1. monoclinic hafnium oxide [P21/c, No. 14], Hf-site Tc, charge +1, spin 1, about C1 symmetry, nucleus: Tc with 7 O at 1.93 to 2.15 Å, part of the defect and with the most spin: PBEsol on HSE06 geometries (remark: not checked against measurements) e²qQ/h of ⁹⁹Tc -25.9 MHz
2. beta-gallium oxide, Ga-site Tc, charge +1, spin 3/2, on the Ga site with 6 O at a mean 2.00 Å, about Cs symmetry, nucleus: Tc with 6 O at 1.97 to 2.05 Å, part of the defect and with the most spin: HSE06 (remark: not checked against measurements) e²qQ/h of ⁹⁹Tc -13.1 MHz, η_EFG 0.23